Calculated properties

1. brownmillerite Sr2In2O5 (Ima2), Sr vacancy, in the growth that favours it most: r2SCAN with HSE06 band edges (remark: further charges may be stable) formation energy (charge -1, Fermi level at VBM) 4.06 eV, formation energy (charge -2, Fermi level at VBM) 4.64 eV
2. Be2Si2AsP3 (C2, no. 5), Li_Be defect, in the growth that favours it most: r2SCAN with HSE06 band edges formation energy (charge 0, Fermi level at VBM) 1.94 eV, formation energy (charge -1, Fermi level at VBM) 2.00 eV
3. Be5Te3Se2 (I-4m2, no. 119), Va_Be defect, site 2a at 0 0 0, in the growth that favours it most: r2SCAN with HSE06 band edges (remark: further charges may be stable) formation energy (charge -1, Fermi level at VBM) 2.52 eV, formation energy (charge -2, Fermi level at VBM) 3.28 eV
4. RbHSO4 (Pc, no. 7), Va_O defect, site 2a at 0.5 0.19 0.08, in the growth that favours it most: r2SCAN with HSE06 band edges (remark: further charges may be stable) formation energy (charge +2, Fermi level at VBM) -1.84 eV, formation energy (charge +1, Fermi level at VBM) -0.89 eV, formation energy (charge 0, Fermi level at VBM) 0.69 eV